Calculated properties

bare α-Al2O3(0001), Cl atom (in Cl4Nb; bonded to Nb; one of 2 alike) of reacted NbCl5 (split into Cl4Nb (on Al and O) and Cl (on Al)), coverage 0.73 per nm² by HSE06 ΔSCF on r²SCAN+rVV10 geometries (remark: not checked against measurements; other products may be lower) → core-level Cl 2p3/2 binding-energy shift (relative to Cl bonded to Nb in gaseous NbCl5, a mean over 5 such atoms) -2.24 eV
hydroxylated monoclinic HfO₂(001) surface (7.6 bridging OH/nm²), Cl atom (bonded to Al, and to Hf of the surface) of intact adsorbed AlCl3, areal coverage of 0.95 per square nanometer by PBEsol ΔSCF on r²SCAN+rVV10 geometries (remark: not checked against measurements; at best metastable, as a reacted form is lower) → core-level Cl 2p3/2 binding-energy shift (relative to Cl bonded to Al in gaseous AlCl3) -2.04 eV
bare Si0.5Ge0.5(100), with buckled dimers (p(2×2)), Cl atom (bonded to Ta; Cl-Ta 2.25 Å) of intact adsorbed TaCl5, coverage 0.82 per nm² by HSE06 ΔSCF on r²SCAN+rVV10 geometries (remark: not checked against measurements; one random arrangement of the alloy; partly dissociated, with a bond stretched by over 18%; less sure, as electrons probably drifted into a level that the hole pulls down) → core-level Cl 2p3/2 binding-energy shift (relative to Cl bonded to Ta in gaseous TaCl5, a mean over 5 such atoms) -1.24 eV
amorphous Ta2O5 with 4.7 OH per nm², Cl atom (bonded to Hf, and to Ta of the surface) of intact adsorbed HfCl4, coverage 0.79 per nm² by HSE06 ΔSCF on r²SCAN+rVV10 geometries (remark: not checked against measurements; one small patch, and a learned potential made the glass; the surface is metastable, as it has a lower form) → core-level Cl 2p3/2 binding-energy shift (relative to Cl bonded to Hf in gaseous HfCl4) -2.77 eV
pristine MgO (100) facet, Cl atom (bonded to Ta, and to Mg of the surface; one of 4 alike) of intact adsorbed TaCl5, areal coverage of 0.71 per square nanometer by PBEsol ΔSCF on r²SCAN+rVV10 geometries (remark: not checked against measurements; a bond of the surface opens) → core-level Cl 2p3/2 binding-energy shift (relative to Cl bonded to Ta in gaseous TaCl5, a mean over 5 such atoms) -2.36 eV
bare W(110) surface, Cl atom (bonded to Ta, and to W of the surface; one of 2 alike) of intact adsorbed TaCl5, areal coverage of 0.88 per square nanometer by RPBE ΔSCF on r²SCAN+rVV10 geometries (remark: not checked against measurements; partly dissociated, with a bond stretched by over 18%; at best metastable, as a reacted form is lower) → core-level Cl 2p3/2 binding-energy shift (relative to Cl bonded to Ta in gaseous TaCl5, a mean over 5 such atoms, after adding the adsorbate-free surface's work function) -1.92 eV
clean (010)-oriented NiSi surface (Pnma convention, b shorter than a and c), Cl atom (in Cl3Nb; bonded to Nb, and to Si of the surface; Cl-Nb 2.54 Å, Cl-surface Si 2.28 Å) of reacted NbCl5 (split into Cl3Nb (on Ni and Si), Cl (on Si) and Cl (on Ni and Si)), areal coverage of 0.89 per square nanometer by PBEsol ΔSCF on r²SCAN+rVV10 geometries (remark: not checked against measurements; the thin slab distorts; the surface is metastable, as it has a lower form; other products may be lower) → core-level Cl 2p3/2 binding-energy shift (relative to Cl bonded to Nb in gaseous NbCl5, a mean over 5 such atoms, after adding the adsorbate-free surface's work function) -2.18 eV